r²SCAN predicts that BaCaNiSr2 [P4/mmm] has a free-carrier plasma frequency of 2.54 eV, a root mean square (RMS) electron velocity on the Fermi surface of 3.89 ×10⁵ m/s, a ρλ of 31.5 ×10⁻¹⁶ Ω m², an ω_p,min of 2.49 eV, a maximum plasma frequency of 2.64 eV and a resistivity–mean free path product along the best axis of 28.8 ×10⁻¹⁶ Ω m².
r²SCAN predicts that MgIr2Zn [C2/m] has a free-carrier plasma frequency of 5.29 eV, a root mean square (RMS) electron velocity on the Fermi surface of 6.58 ×10⁵ m/s, a ρλ of 11.8 ×10⁻¹⁶ Ω m², an ω_p,min of 4.16 eV, a maximum plasma frequency of 5.99 eV and a resistivity–mean free path product along the best axis of 9.55 ×10⁻¹⁶ Ω m².
r²SCAN gives CeScSi3 [Cmcm] a free-carrier plasma frequency of 1.88 eV, a root mean square (RMS) electron velocity on the Fermi surface of 1.93 ×10⁵ m/s, a ρλ of 30.9 ×10⁻¹⁶ Ω m², an ω_p,min of 1.40 eV, a maximum plasma frequency of 2.51 eV and a resistivity–mean free path product along the best axis of 18.9 ×10⁻¹⁶ Ω m².
r²SCAN gives GaPt6W [P4/mmm] a free-carrier plasma frequency of 2.95 eV, a root mean square (RMS) electron velocity on the Fermi surface of 2.95 ×10⁵ m/s, a ρλ of 18.6 ×10⁻¹⁶ Ω m², an ω_p,min of 1.77 eV, a maximum plasma frequency of 3.39 eV and a resistivity–mean free path product along the best axis of 14.2 ×10⁻¹⁶ Ω m².
r²SCAN gives Sc2GeP [R-3m] a free-carrier plasma frequency of 4.21 eV, a root mean square (RMS) electron velocity on the Fermi surface of 6.26 ×10⁵ m/s, a ρλ of 17.6 ×10⁻¹⁶ Ω m², an ω_p,min of 2.48 eV, a maximum plasma frequency of 4.85 eV and a resistivity–mean free path product along the best axis of 13.1 ×10⁻¹⁶ Ω m².
r²SCAN gives AuGe5Y8 [I-4] a free-carrier plasma frequency of 1.36 eV, a root mean square (RMS) electron velocity on the Fermi surface of 1.80 ×10⁵ m/s, a ρλ of 53.5 ×10⁻¹⁶ Ω m², an ω_p,min of 1.19 eV, a maximum plasma frequency of 1.43 eV and a resistivity–mean free path product along the best axis of 45.5 ×10⁻¹⁶ Ω m².
r²SCAN gives AgAl3Ca3Ge2 [P-62m] a free-carrier plasma frequency of 2.67 eV, a root mean square (RMS) electron velocity on the Fermi surface of 6.08 ×10⁵ m/s, a ρλ of 43.0 ×10⁻¹⁶ Ω m², an ω_p,min of 2.57 eV, a maximum plasma frequency of 2.71 eV and a resistivity–mean free path product along the best axis of 41.8 ×10⁻¹⁶ Ω m².
r2SCAN+rVV10 gives La2GeTe [Pmmn] a free-carrier plasma frequency of 0.77 eV, a root mean square (RMS) electron velocity on the Fermi surface of 3.08 ×10⁵ m/s, a ρλ of 276 ×10⁻¹⁶ Ω m², an ω_p,min of 0.63 eV, a maximum plasma frequency of 0.85 eV and a resistivity–mean free path product along the best axis of 236 ×10⁻¹⁶ Ω m².
r²SCAN gives La2Pt6GaB [I4mm] a free-carrier plasma frequency of 3.59 eV, a root mean square (RMS) electron velocity on the Fermi surface of 7.86 ×10⁵ m/s, a ρλ of 31.1 ×10⁻¹⁶ Ω m², an ω_p,min of 3.56 eV, a maximum plasma frequency of 3.66 eV and a resistivity–mean free path product along the best axis of 29.0 ×10⁻¹⁶ Ω m².
r²SCAN gives Bi2La5O12 [C2/m] a free-carrier plasma frequency of 1.28 eV, a root mean square (RMS) electron velocity on the Fermi surface of 2.95 ×10⁵ m/s, a ρλ of 90.1 ×10⁻¹⁶ Ω m², an ω_p,min of 0.46 eV, a maximum plasma frequency of 2.08 eV and a resistivity–mean free path product along the best axis of 33.9 ×10⁻¹⁶ Ω m².
r²SCAN gives MnGaB [Cmmm] a free-carrier plasma frequency of 3.29 eV, a root mean square (RMS) electron velocity on the Fermi surface of 4.22 ×10⁵ m/s, a ρλ of 20.4 ×10⁻¹⁶ Ω m², an ω_p,min of 1.34 eV, a maximum plasma frequency of 4.12 eV and a resistivity–mean free path product along the best axis of 13.2 ×10⁻¹⁶ Ω m².
r²SCAN gives Al2LaSc [P4/mmm] a free-carrier plasma frequency of 3.82 eV, a root mean square (RMS) electron velocity on the Fermi surface of 5.25 ×10⁵ m/s, a ρλ of 18.7 ×10⁻¹⁶ Ω m², an ω_p,min of 3.39 eV, a maximum plasma frequency of 4.02 eV and a resistivity–mean free path product along the best axis of 17.1 ×10⁻¹⁶ Ω m².
r2SCAN+rVV10 predicts that Rb3BiU3Se8 [R-3m] has a free-carrier plasma frequency of 1.35 eV, a root mean square (RMS) electron velocity on the Fermi surface of 3.14 ×10⁵ m/s, a ρλ of 86.0 ×10⁻¹⁶ Ω m², an ω_p,min of 0.04 eV, a maximum plasma frequency of 1.66 eV and a resistivity–mean free path product along the best axis of 57.3 ×10⁻¹⁶ Ω m².
r²SCAN gives Cu3Y2 [Cmcm] a free-carrier plasma frequency of 3.83 eV, a root mean square (RMS) electron velocity on the Fermi surface of 4.29 ×10⁵ m/s, a ρλ of 15.6 ×10⁻¹⁶ Ω m², an ω_p,min of 2.89 eV, a maximum plasma frequency of 4.70 eV and a resistivity–mean free path product along the best axis of 10.4 ×10⁻¹⁶ Ω m².
r²SCAN gives Ge2Ta3 [P4/mbm] a free-carrier plasma frequency of 3.92 eV, a root mean square (RMS) electron velocity on the Fermi surface of 4.29 ×10⁵ m/s, a ρλ of 15.3 ×10⁻¹⁶ Ω m², an ω_p,min of 3.02 eV, a maximum plasma frequency of 4.30 eV and a resistivity–mean free path product along the best axis of 13.5 ×10⁻¹⁶ Ω m².
r²SCAN gives AgAuMgY [F-43m] a free-carrier plasma frequency of 5.85 eV, a root mean square (RMS) electron velocity on the Fermi surface of 7.06 ×10⁵ m/s and a ρλ of 10.6 ×10⁻¹⁶ Ω m².